Compound & Case & Functional & Remark & E(+2/0) − EV, with EV of amorphous In2O3 [eV] \\
\hline
Mg substituting for In, with H added, near the a-HfO2/a-In2O3 interface & 3.0 Å deep in a-In2O3, measured from interface 1 & TASK & one site in one model; the glass itself may hold the carrier; its depth differs with its charge; the same calculation in HSE06 missed its lab check & 0.16 \\